First-principles data

Formula  Symmetry  Functional  Result
cubic Ni<sub>2</sub>CoAl  #216  r2SCAN meta-GGA  D(E<sub>F</sub>) 0.88 per eV per atom
tetragonal Mn<sub>4</sub>Pt<sub>15</sub>Al  #123  r2SCAN meta-GGA  free-carrier plasma frequency 4.91 eV; root mean square (RMS) electron velocity on the Fermi surface 4.29 ×10⁵ m/s; ρ<sub>0</sub> × λ 9.74 ×10⁻¹⁶ Ω m²; minimum plasma frequency 4.58 eV; ω<sub>p</sub>,max 5.07 eV; ρλ product along the best axis 9.08 ×10⁻¹⁶ Ω m²